formula & space group & system & theory & result \\
\hline
Pd3LiAg2O6 & P2/m & - & r2SCAN meta-GGA & density 6.995 g/cm³; mean distance to the nearest neighbour 2.016 Å; lattice constant a 4.327 Å; lattice constant b 5.413 Å; lattice constant c 6.755 Å; β of the conventional cell 106.8 ° \\
Zn2SSe & P-4m2 & +2.4% biaxial strain in the (001) plane & DFT-LDA & energy relative to the unstrained cell 6.365 meV/atom; mean in-plane stress, positive in tension 2.104 GPa \\